## tetragonal Nb2PtGa [P4/mmm, #123]
r2SCAN results
PDOS(EF) of niobium 4d orbitals per eV per atom of Nb: 0.98
PDOS(EF) of platinum 5d orbitals per eV per atom of Pt: 0.47
PDOS(EF) of gallium 4s orbitals per eV per atom of Ga: 0.023
PDOS(EF) of gallium 4p orbitals per eV per atom of Ga: 0.20

## monoclinic CoNi2 [P21/m, #11]
r2SCAN results
PDOS(EF) of cobalt 3d orbitals per eV per atom of Co: 1.10
PDOS(EF) of nickel 3d orbitals per eV per atom of Ni: 0.91